DFT results

With ωB97M-V/SMD//B3LYP-D4, we obtain for the aqueous cleavage of the Si-N bond of Si(OSi(OH)3)(OH)2-NHSiH3 (a cluster model of nitride with silica on it) by water (3 further explicit waters, in pure water, associative path) (remark: this method missed its lab check; the change with temperature is unreliable; ωB97M-V's Si-N barriers are far below those from measured etch rates) an overall free-energy barrier ΔG‡ (80 °C, largest climb from the reactants or any earlier minimum) of 85.3 kJ/mol, a log10 k (Eyring, per bond, k in s⁻¹, 80 °C, pure water) of 0.3, an overall free-energy barrier ΔG‡ (160 °C, largest climb from the reactants or any earlier minimum) of 101.4 kJ/mol and a log10 k (Eyring, per bond, k in s⁻¹, 160 °C, pure water) of 0.7.
Calculations on the aqueous cleavage of the Ge-H bond of GeH(GeH3)2-H (a cluster model of germanium) by water (helped by HF) (3 further explicit waters, etchant at 1 mol/L, direct path with no adduct) with ωB97M-V/SMD//B3LYP-D4 (remark: this method missed its lab check; the change with temperature is unreliable; ωB97M-V's barriers for Ge and SiGe are far above those from measured etch rates) yield an overall free-energy barrier ΔG‡ (80 °C, largest climb from the reactants or any earlier minimum) of 162.7 kJ/mol and a decadic logarithm of the Eyring–Polanyi rate per bond in s⁻¹ at 80 °C with etchant at 1 mol dm⁻³ of -11.2.
Calculations on the aqueous cleavage of the Si-N bond of Si(NH2)3-NHSi(CH3)3 (a cluster model of SiCN) by HF with H3O⁺ (3 further explicit waters, etchant at 1 mol/L, its parts already together, associative path) with ωB97M-V/SMD//B3LYP-D4 (remark: this method missed its lab check; the change with temperature is unreliable; probably overstates the barrier, as another protonated group would leave first; ωB97M-V's Si-N barriers are far below those from measured etch rates) yield an overall free-energy barrier ΔG‡ (80 °C, largest climb from the reactants or any earlier minimum) of 51.2 kJ/mol and a log10(k_Eyring/s⁻¹) per bond at 80 °C with 1 mol/L pre-associated etchant of 5.3.
Calculations on the aqueous oxidation of the Si-Ge bond of Si(GeH3)3-GeH3 (a cluster model of SiGe) by HO2⁻ (3 further explicit waters, etchant at 1 mol/L, multistep oxidation) with ωB97M-V/SMD//B3LYP-D4 (remark: this method missed its lab check; the change with temperature is unreliable; ωB97M-V's barriers for Ge and SiGe are far above those from measured etch rates) yield an overall free-energy barrier ΔG‡ (80 °C, largest climb from the reactants or any earlier minimum) of 79.8 kJ/mol and a decadic logarithm of the Eyring–Polanyi rate per bond in s⁻¹ at 80 °C with etchant at 1 mol dm⁻³ of 1.1.
Calculations on the aqueous-phase scission of the Si-O linkage by H₂SO₄ in the Si(CH₃)₃-OSiH₃ cluster representing a low-κ SiCOH dielectric (microsolvated by 3 additional H2O, c(preassociated etchant) = 1 mol/L, direct path without an adduct) with ωB97M-V/SMD//B3LYP-D4 (remark: this method missed its lab check; the change with temperature is unreliable) yield an overall free-energy barrier ΔG‡ (80 °C, largest climb from the reactants or any earlier minimum) of 97.2 kJ/mol, a log10(k_Eyring/s⁻¹) per bond at 80 °C with 1 mol/L pre-associated etchant of -1.5, an overall free-energy barrier ΔG‡ (160 °C, largest climb from the reactants or any earlier minimum) of 110.3 kJ/mol and a log10(k_Eyring/s⁻¹) per bond at 160 °C with 1 mol/L pre-associated etchant of -0.4.
Calculations on the aqueous cleavage of the Ti-N bond of Ti(OH)3-NHTi(OH)3 (a cluster model of the oxidised surface of a nitride of Ti) by HF with H3O⁺ (3 further explicit waters, etchant at 1 mol/L, its parts already together, a path on which the metal first binds the new group) with ωB97M-V/SMD//B3LYP-D4 (remark: this method missed its lab check; the change with temperature is unreliable; the metal has fewer neighbors than in many solids, so may react far more easily than its film; the metal may hold too few waters; ωB97M-V's barriers on metals are below measured ones; forms with a further bridge, which can be much lower, were left out) yield an overall free-energy barrier ΔG‡ (80 °C, largest climb from the reactants or any earlier minimum) of 20.1 kJ/mol and a log10(k_Eyring/s⁻¹) per bond at 80 °C with 1 mol/L pre-associated etchant of 9.9.
With ωB97M-V/SMD//B3LYP-D4, we obtain for the attack of aqueous HF on Si(GeH₃)₂F–H (molecular model of SiGe) with Si–H bond rupture (microsolvated by 3 extra waters, 1 mol/L etchant, associative route) (remark: this method missed its lab check; the change with temperature is unreliable) an overall free-energy barrier ΔG‡ (80 °C, largest climb from the reactants or any earlier minimum) of 73.6 kJ/mol and a decadic logarithm of the Eyring–Polanyi rate per bond in s⁻¹ at 80 °C with etchant at 1 mol dm⁻³ of 2.0.
Calculations on Si–Ge bond oxidation by H₂O₂ in aqueous solution for the Si(OSiH₃)(GeH₃)₂-GeH₃ cluster model of SiGe beneath its native oxide (reactants plus 3 explicit H2O, etchant conc. 1 M, multistep oxidative route) with ωB97M-V/SMD//B3LYP-D4 (remark: this method missed its lab check; the change with temperature is unreliable; ωB97M-V's barriers for Ge and SiGe are far above those from measured etch rates) yield an overall free-energy barrier ΔG‡ (80 °C, largest climb from the reactants or any earlier minimum) of 115.2 kJ/mol and a decadic logarithm of the Eyring–Polanyi rate per bond in s⁻¹ at 80 °C with etchant at 1 mol dm⁻³ of -4.2.
Calculations on the aqueous oxidation of the Si-Si bond of Si(OH)-Si under the dimer of a nine-atom cage cut from Si(100) and capped with H (a cluster model of silicon) by H2O2 (reactants plus 3 explicit H2O, etchant conc. 1 M, multistep oxidative route) with ωB97M-V/SMD//B3LYP-D4 (remark: this method missed its lab check; the change with temperature is unreliable) yield an overall free-energy barrier ΔG‡ (80 °C, largest climb from the reactants or any earlier minimum) of 102.1 kJ/mol and a decadic logarithm of the Eyring–Polanyi rate per bond in s⁻¹ at 80 °C with etchant at 1 mol dm⁻³ of -2.2.
With ωB97M-V/SMD//B3LYP-D4, we obtain for the Si-Si cleavage reaction between F⁻(aq) and the SiH₂(OH)-Si(SiH₃)₃ cluster model of silicon (microsolvated by 3 extra waters, 1 mol/L etchant, associative route) (remark: this method missed its lab check; the change with temperature is unreliable; B3LYP-D4 and ωB97M-V disagree, so the saddle may be misplaced) an overall free-energy barrier ΔG‡ (80 °C, largest climb from the reactants or any earlier minimum) of 50.9 kJ/mol and a decadic logarithm of the Eyring–Polanyi rate per bond in s⁻¹ at 80 °C with etchant at 1 mol dm⁻³ of 5.3.
With ωB97M-V/SMD//B3LYP-D4, we obtain for the aqueous cleavage of the Si-O bond of Si(CH3)-O at a corner of the cage Si4O6, whose other corners bear H (a cluster model of a low-k organosilicate) by water (helped by H3PO4) (3 further explicit waters, etchant at 1 mol/L, direct path with no adduct) (remark: this method missed its lab check; the change with temperature is unreliable) an overall free-energy barrier ΔG‡ (80 °C, largest climb from the reactants or any earlier minimum) of 87.9 kJ/mol, a decadic logarithm of the Eyring–Polanyi rate per bond in s⁻¹ at 80 °C with etchant at 1 mol dm⁻³ of -0.1, an overall free-energy barrier ΔG‡ (160 °C, largest climb from the reactants or any earlier minimum) of 104.6 kJ/mol and a decadic logarithm of the Eyring–Polanyi rate per bond in s⁻¹ at 160 °C with etchant at 1 mol dm⁻³ of 0.3.
With ωB97M-V/SMD//B3LYP-D4, we obtain for the aqueous cleavage of the Si-Si bond of SiH3-SiH3 (a cluster model of silicon) by HF with H3O⁺ (3 further explicit waters, etchant at 1 mol/L, its parts already together, direct path with no adduct) (remark: this method missed its lab check; the change with temperature is unreliable) an overall free-energy barrier ΔG‡ (80 °C, largest climb from the reactants or any earlier minimum) of 143.4 kJ/mol and a log10(k_Eyring/s⁻¹) per bond at 80 °C with 1 mol/L pre-associated etchant of -8.3.